formula & space group & system & functional & remark & E_surf [J/m2] \\
\hline
InPd2Pu2 & #127 & (100) surface plane, 11.1 Å slab & DFT (LDA) & not the ground state & 1.54 \\
PtTa & #129 & (110) surface plane, 14.2 Å slab & hybrid DFT (HSE06) & doubtful: it includes the strain energy of another functional's geometry & 2.25 \\
IrZr3 & #121 & (101) surface plane, 12.5 Å slab & HISS & doubtful: it includes the strain energy of another functional's geometry & 1.93 \\
AgScGe & #187 & (11-20) surface plane, 10.8 Å slab & r2SCAN+SOC & doubtful: it includes the strain energy of another functional's geometry & 1.35 \\
Ni3PtFe2Mn4 & #99 & (110) surface plane, 6.0 Å slab & DFT-PBEsol & doubtful: the cells may be in different spin or electronic states, so their differences needn't come from the stated change & 2.33 \\
Mg4SeTe3 & R3m & (11-20) surface, 8.9 Å film & hybrid DFT (HSE06) & - & 0.34 \\
Ga3IrCa & #107 & (100) surface plane, 8.4 Å slab & hybrid DFT (HSE06) & doubtful: it includes the strain energy of another functional's geometry & 0.89 \\
Pb2SeTe & #129 & (101) surface plane, 8.4 Å slab & DFT (r2SCAN) & - & 0.29 \\